Calculated properties

Compound, Case, Theory, Remark, Vertical optical transition energy for electron ionization at q = -1 [eV]
monoclinic HfO2, "interstitial B, total spin moment of 1 μB in the 0 charge state and 0 μB in the -1 charge state", DD-r²SCAN, one charge is never the lowest (negative U); such values missed their lab check, 2.87